When a neutral Sr vacancy in SrMoF6 [Fm-3m] (32-atom cell) is calculated with r²SCAN, the mean outward displacement of first-shell atoms from the defect site is 0.122 Å and the maximum host-atom displacement is 0.122 Å. When a neutral Ni vacancy (site 4 of 5) in TaNi14Zn [P4/mmm] (32-atom cell) is calculated with PBEsol, the mean outward displacement of first-shell atoms from the defect site is -0.032 Å and the maximum host-atom displacement is 0.128 Å. We ran r²SCAN on a neutral Ti$_{\mathrm{Co}}$ center in Al$_{3}$Co$_{2}$Ti [P4/mmm, #123] (supercell of 24 atoms) and found that its mean outward displacement of first-shell atoms from the defect site is 0.119 Å and its maximum host-atom displacement is 0.146 Å. When a neutral Fe vacancy (site 1 of 4) in Fe7Ni [R-3m] (32-atom cell) is calculated with PBEsol, the mean outward displacement of first-shell atoms from the defect site is -0.058 Å and the maximum host-atom displacement is 0.061 Å. When a neutral S$_{\mathrm{Sn}}$ center in SnPb$_{3}$S$_{4}$ [P-1, #2] (supercell of 32 atoms) is calculated with HSE06, the mean outward displacement of first-shell atoms from the defect site is 0.313 Å and the maximum host-atom displacement is 0.759 Å. We ran r²SCAN on a neutral Na$_{\mathrm{Rb}}$ center in NaRbSe [P4/nmm, #129] (supercell of 24 atoms) and found that its mean outward displacement of first-shell atoms from the defect site is -0.045 Å and its maximum host-atom displacement is 0.134 Å. When a neutral V$_{\mathrm{F}}$ center in TeP$_{2}$O$_{6}$F$_{2}$ [P-3, #147] (supercell of 33 atoms) is calculated with r2SCAN+D3(BJ), the mean outward displacement of first-shell atoms from the defect site is -0.092 Å and the maximum host-atom displacement is 0.487 Å. We ran r²SCAN on a neutral S vacancy (site 2 of 5) in CdZn5S5Se [Cm] (36-atom cell) and found that its mean outward displacement of first-shell atoms from the defect site is -0.223 Å and its maximum host-atom displacement is 0.600 Å.